Computed values

r2SCAN predicts that the (010) surface of Pb5S4Te in C2/m (6.5 Å film) has a calculated VBM–CBM gap of 0.37 eV.
RPBE gives Cs₃TeF in Pm-3m, No. 221 a calculated VBM–CBM gap of 2.11 eV.